Simulation summary

| compound | system | method | remark | shortest iodine–hydrogen distance, from the molecule to an inhibitor [Å] | height of the precursor Hf atom above the topmost heavy atom of the undisturbed layer [Å] | Q$_{Bader}$(adsorbate) [e] |
|---|---|---|---|---|---|---|
| a-HfO$_{2}$ (6.7 OH/nm²) | HfI4 adsorbed on a full inhibitor layer of ethanol (bound by EtOH + OH* → C2H5O* + H2O; 5.9 per nm²), 1.19 nm² cell | r2SCAN+rVV10 | one patch of a glass that a learned potential made | 2.94 | 0.4 | 0.07 |
| bare W(110) | HfI4 adsorbed on a full inhibitor layer of (dimethylamino)trimethylsilane (bound by SiMe3(NMe2) → SiC5H14N* + ½ H2; 2.0 per nm²), 1.48 nm² cell | r2SCAN+rVV10 | it binds more strongly between the inhibitors | 3.14 | 2.6 | -0.13 |